According to r2SCAN+rVV10, AgZr4Se8 [R-3m, rhombohedral] has a real part of the dielectric function at 633 nm of 11 and an absorptive part ε_2 of the complex permittivity for 633 nm light of 12.

At the DFT-r2SCAN level, YZr9O20 [P1, triclinic] shows a C45 of -19.2 GPa, a C46 of -22.5 GPa and a C56 of -12.8 GPa.

According to r2SCAN+U, TlBa2YCu2O7 [P4/mmm, tetragonal] has an EFG V_zz (Tl) of -55.8 ×10²¹ V/m², an EFG asymmetry parameter η at the Tl site of 0.00, an EFG V_zz (Ba) of -6.47 ×10²¹ V/m², an EFG asymmetry parameter η at the Ba site of 0.00, a Ba quadrupolar coupling constant C_Q (absolute value) of 36.9 MHz and a max. NQR freq. (Ba) of 18.5 MHz.

According to DFT-r2SCAN, HfNiIrGa [F-43m, cubic] has a Ga 4s orbital occupancy per atom of 1.1, a centre of gravity of the occupied Ga 4s states with respect to the Fermi energy of -7.94 eV, a Ga 4p orbital occupancy per atom of 2.5 and a centre of gravity of the occupied Ga 4p states with respect to the Fermi energy of -4.17 eV.

According to DFT-r2SCAN, Fr2CmO3 [Cmc21] has a Cm magnetic moment of 5.52 Bohr magnetons.

According to r2SCAN with spin–orbit coupling, C15H11NO4S [P-1, triclinic] has a SOC-induced valence-band spin splitting of 0.00 meV, a valence-band linear Rashba/Dresselhaus spin-splitting coefficient of 0.00 eV Å, a conduction-electron spin splitting of 0.00 meV and a spin-splitting coefficient α_CB of 0.00 eV Å.

At the DFT-r2SCAN level, YCuSe2 [Pnma, orthorhombic] shows an Y 4d orbital occupancy per atom of 1.8, a Cu 3d orbital occupancy per atom of 9.8, a Cu 3d-band center vs. VBM (occupied states) of -1.91 eV, a Se 4p orbital occupancy per atom of 4.8 and a Se 4p-band center vs. VBM (occupied states) of -3.04 eV.

At the DFT-r2SCAN level, BaPtGa3 [Cmcm, orthorhombic] shows a minimum platinum–gallium bond distance d_min of 2.57 Å and a minimum barium–gallium bond distance d_min of 3.35 Å.

According to DFT-r2SCAN, Sc3RuRh2Si3 [Amm2, orthorhombic] has a L* value of 73, an a* of 4, a b* (CIELAB color) of -2 and a CIELAB chroma of 4.

At the r2SCAN+U level, monazite cerous phosphate shows an E_VBM − E_VBM(opposite spin) of 2.43 eV and an energy of the other spin channel's band edge above the conduction band minimum of 0.87 eV.

At the r2SCAN+rVV10 level, LaAg5Te4 [Immm, orthorhombic] shows an average volume per atom of 27.6 A^3/atom.

According to DFT-r2SCAN, BaAuIn2Al [I4mm, tetragonal] has a bulk modulus of 56 GPa.